Simulation summary

Q: What does DFT (PBE) give for a two-dimensional (2D) nanosheet of titanium(IV) oxide (TiO2)?
A: The avg. NN distance at the Ti site (4 neighbors) is 1.826 Å.

Task: estimate the DFT (PBEsol) result for TiGeSi4N8 (space group #6).
Answer: avg. NN distance at the Ti site (4 neighbors) 1.885 Å

Task: estimate the DFT (PBE) result for TiSi2N4 (space group #9).
Answer: avg. NN distance at the Ti site (4 neighbors) 1.916 Å

Task: estimate the DFT (PBEsol) result for GeTi3O8 (space group #5).
Answer: avg. NN distance at the Ti site (4 neighbors) 1.802 Å